Calculated properties

- layered hexagonal (held flat) AlN with Mg on 8.33% of the cation sites and O on 8.33% of the anion sites, stress-free, one quasi-random Al44Mg4N44O4 cell: r2SCAN+rVV10 effective coordination number of aluminum 4.7, mean interatomic distance from Al to its bonded neighbors 1.942 Å, effective coordination number of magnesium 4.9, mean interatomic distance from Mg to its bonded neighbors 2.050 Å, effective coordination number of nitrogen 4.7, mean interatomic distance from N to its bonded neighbors 1.947 Å
- aqueous conversion of [Fe(C2H8N2)2(H2O)2]³⁺ (octahedral, doublet, ligand bound by 4 amine N) to [Fe(C2H8N2)(C2H9N2)(OH)(H2O)2]³⁺ (octahedral, sextet, ligand bound by 3 amine N, protonated at amine N), balanced by liquid water; ligand, in any protonation state: ethylenediamine: LC-ωPBE-D3(BJ)/SMD//B3LYP-D4 with no outer waters (remark: not checked against measurements) ΔG°(25 °C) 12.6 kJ mol⁻¹
- indium aluminum arsenide In3AlAs4 [P-43m], F(i) defect, an ordered alloy: DFT-HSE06 (remark: a lower state may be missing; spin-orbit coupling matters here, and is left out; this method missed its lab check) trap level Et − Ev (−/+) 0.22 eV, trap depth Ec − Et (−/+) 0.82 eV
- gaseous Al(NEtMe)3⁺, doublet, cation of: tris(ethylmethylamido)aluminium: ωB97X-D3(BJ) shortest Al–N bond length (central atom to ligand) 1.746 Å, longest Al(center)–N(ligand) distance 1.935 Å, smallest N–Al–N bond angle 110 deg, θ_max(N–Al–N) 133 deg
- a-Ga-Zn-O (cation ratio Ga:Zn = 2:1), O atom (bonded to 2 Ga and 2 Zn; 3.12 Å from the defect) at an O vacancy (charge 0; the missing O was bonded to 1 Ga and 2 Zn; nearest metals Zn at 1.3 Å, Ga at 1.8 Å, Zn at 2.8 Å, Ga at 3.0 Å and Zn at 3.1 Å): DFT-r2SCAN (remark: not checked against measurements; a learned potential made the glass; includes a lasting rearrangement of the glass; with the core hole its sign may differ) ΔEB(O 1s, initial state) with respect to the pristine-film O average 0.95 eV, O 1s binding energy shift without final-state effects, relative to the same atom in the absence of the defect 0.03 eV
- the gas-phase dissociative ionization e⁻ + MoMeF3 → MoMeF2 + F⁺ + 2 e⁻: ωB97M-V//ωB97X-D3(BJ) (remark: not checked against measurements) thermodynamic threshold (T = 0 K) 22.49 eV
- cleavage of hydrogen from surface-bound CH2NCH2, with CH2NCH and H both staying adsorbed, on tetragonal WSi2(112) terminated by silicon: harmonic transition-state theory on rev-vdW-DF2 (remark: this method missed its lab check on barriers) log10 k_fwd (s⁻¹) at 200 °C 2.3, log10 k_fwd (s⁻¹) at 300 °C 4.2, log10 k_fwd (s⁻¹) at 400 °C 5.5, log10 of the reverse reaction rate per site in s⁻¹ at unit coverages and 300 °C 5.7
- scandium at the Σ7 (21-30)[0001] symmetric tilt grain boundary in hcp ruthenium, substituting for Ru 0.8 Å from the boundary plane, one solute atom per 0.61 nm²: DFT-r2SCAN (remark: this method missed its lab check) energy of the segregated solute minus that of the solute on a substitutional site in bulk Ru -0.74 eV
- a-In–Ga–Zn–O with cation ratio In:Ga:Zn = 4:1:1, Zn atom (bonded to 5 O; 2.52 Å from the defect) at an O vacancy (charge 0; the missing O was bonded to 2 In, 1 Ga and 1 Zn; nearest metals Ga at 1.3 Å, In at 2.0 Å, In at 2.4 Å, Zn at 2.5 Å and In at 3.5 Å): HSE06 on r2SCAN geometries (remark: such values missed their lab check; a learned potential made the glass) C_Q(⁶⁷Zn) -33.0 MHz
- H2O/MoSi2(110) (tetragonal phase, Mo/Si-terminated): rev-vdW-DF2 change in zero-point energy upon adsorption 0.08 eV, net charge of the adsorbed species by Bader analysis 0.01 e, ΔΦ (after minus before adsorption) at one adsorbate per 1.25 nm² -0.45 eV, highest harmonic vibrational frequency of the adsorbate 3677 cm^-1
- magnesium nickel phosphide MgNi2P [Pnma], r2SCAN structure, axes c < b < a: DFT-HSE06 a-axis ρ₀λ figure of merit in the constant-mean-free-path approximation 44.3 ×10⁻¹⁶ Ω m², resistivity–mean free path product for transport along b, constant-λ approximation 22.0 ×10⁻¹⁶ Ω m², c-axis ρ₀λ figure of merit in the constant-mean-free-path approximation 21.2 ×10⁻¹⁶ Ω m², ratio λ/⟨σ⟩ of mean free path to direction-averaged conductivity (constant λ) 26.0 ×10⁻¹⁶ Ω m²
- amorphous In-Ga oxide (In:Ga = 1:1), metal with the most spin at an O vacancy (charge +1): DFT-r2SCAN (remark: not checked against measurements; a learned potential made the glass; this method's Ga and In couplings were 30 to 70% too small in two measured radicals; the isotropic part lacks core polarization; such forms are almost never the stable ones; some sites may ionize in a larger cell) isotropic ¹¹⁵In hyperfine coupling (mean over 12 sites where that is In) 3575 MHz, lowest ¹¹⁵In Fermi contact hyperfine coupling over 12 sites where the metal in question is In 1972 MHz, ¹¹⁵In isotropic hyperfine parameter a_iso (upper end of the range over 12 sites where that metal is In) 7640 MHz, scatter (1σ) of the isotropic ¹¹⁵In hyperfine coupling (over 12 sites where that is In) 2017 MHz
- am-Al2O3 with a surface OH concentration of 7.2 per nm², Si atom (bonded to 4 F, and to O of the surface) of intact adsorbed SiF4, coverage 0.90 per nm²: PBEsol ΔSCF on r2SCAN+rVV10 geometries (remark: not checked against measurements; one small patch, and a learned potential made the glass; the surface is metastable, as it has a lower form; a bond of the surface opens) XPS chemical shift of Si 2p3/2 vs. Si bonded to 4 F in SiF4(g) -2.41 eV
- intermetallic Y2Rh3Sn5 [Cmc21], r2SCAN structure, axes a < c < b: r2SCAN with spin–orbit coupling ⟨vF⟩ 4.70 ×10⁵ m/s
- amorphous In-Ga-Zn oxide (In:Ga:Zn = 5:1:6), O atom (bonded to 1 In, 1 Ga and 1 Zn; 3.62 Å from the defect) at interstitial H (charge -1; as a hydroxyl; nearest metals Zn at 2.3 Å, In at 2.6 Å, In at 2.8 Å, Zn at 2.9 Å and In at 2.9 Å): LAK on r2SCAN geometries (remark: such values missed their lab check; a learned potential made the glass; it may ionize in a larger cell; metals trap two of the electrons, and in HSE06 such forms are almost never as stable as charge +1) ¹⁷O C_Q 4.71 MHz
- adsorbed Al(C2H5)3Br on the Al-terminated γ-TiAl(110) surface: r2SCAN+rVV10//rev-vdW-DF2 (remark: the same calculation in rev-vdW-DF2 missed its lab check; the slab's lower magnetic state isn't used) formation energy referenced to solid Al and gas-phase HBr, CH4 and H2 2.30 eV